Au7Zn2Ga2 (space group Imm2), (010) surface, 18.5 Å film by r2SCAN meta-GGA → calculated band gap 0.00 eV
(010) ordered In$_{0.2}$Ga$_{0.6}$Al$_{0.2}$Sb surface (space group Cm, no. 8), 6.6 Å film by GAM → ionization potential 4.60 eV
CdAt$_{2}$ (space group R$\bar{3}$m, no. 166) by r2SCAN+D3(BJ) → lattice constant a 4.362 Å, lattice constant c 42.57 Å
zinc orthosilicate phase II, Re on the Si site, 1 in 4 by r2SCAN meta-GGA (remark: doubtful) → largest spin moment on one atom 0.524 μB
Sr2SeBr2, Te substituting for Br in a sheet, 1 in 14 by HSE03 (remark: doubtful: the step to a band edge, which was taken from another method's bands, may not hold here) → calculated widest gap near the Fermi level 2.433 eV
Sc$_{2}$GeSb$_{2}$Te$_{7}$ (space group P$\bar{3}$m1, no. 164), neutral interstitial O atom, 36-atom cell by r2SCAN+rVV10 → largest shift of a host atom 1.258 Å
As7P (space group P1) by r2SCAN+D3(BJ) → mean distance from As to its 3 nearest neighbours 2.452 Å
HfZrTi2N4 (space group R-3m), (11-20) surface, 4.7 Å film by r2SCAN meta-GGA → work function 3.09 eV
LaPd$_{4}$P$_{2}$ (space group P4$_{2}$/mnm, no. 136), neutral interstitial N atom, 28-atom cell by r2SCAN meta-GGA → largest shift of a host atom 0.318 Å
Ba2PbF6 (space group Immm), (001) surface, 19.2 Å film by HISS → calculated band gap 6.15 eV
(100) Zr$_{2}$Al$_{3}$ surface (space group Fdd2, no. 43), 4.8 Å film by HSE06 hybrid DFT (remark: doubtful: it includes the strain energy of another functional's geometry) → surface energy 1.88 J/m2
La2Ni2O5 (space group P42/m) by HSE06 hybrid DFT → calculated band gap 3.34 eV